Calculated properties

Within phonons alone in r2SCAN, at 300 K, CdIn₅O₈ (F-43m, No. 216) is found to have an electron mean free path λ at 300 K (r2SCAN, with any SOC correction) of 10.0 nm and an intrinsic (phonon-limited) resistivity ρ at 300 K of 47.47 micro-ohm cm.
Ta₃GaC₂ (P6₃/mmc, No. 194) was studied in r2SCAN, intrinsic part, bands filled at 300 K, where its r²SCAN intrinsic SHC for a spin current polarized along its flow direction equals 267 ħ/e S/cm and its spin Hall conductivity (r2SCAN) equals -555 ħ/e S/cm.
Within DFT (r2SCAN), La₃YO₆ (R-3, No. 148) is found to have a shear modulus of elasticity of 46 GPa and an E of 122 GPa.
TaVC (P2/m, No. 10) was studied in r2SCAN+rVV10, where its heat of formation equals -0.62 eV per atom.
Ho₃Ni₆In₂ (Im-3m, No. 229) was studied in DFT (r2SCAN), where its mass per unit volume equals 9.62 g/cm^3, its formation energy ΔEcp relative to the most competing phases equals 70 meV atom⁻¹ and its D(EF) equals 0.63 per eV per atom.
Within DFT (r2SCAN), Pr₂PdGa₇ (P-4m2, No. 115) is found to have a mass per unit volume of 7.46 g/cm^3, a formation energy ΔEcp relative to the most competing phases of 36 meV atom⁻¹ and a D(EF) of 0.34 per eV per atom.
ordered MgSe₀.₅S₀.₅ (P-4m2, No. 115) was studied in r2SCAN+rVV10, where its mass per unit volume equals 2.74 g/cm^3, its formation energy ΔEcp relative to the most competing phases equals 48 meV atom⁻¹ and its cohesive energy Ec equals 3.89 eV per atom.
Cd₂BeTe₃(0 1 0) (Cc, No. 9) was studied in r2SCAN+rVV10, where its surface energy equals 0.42 J m-2.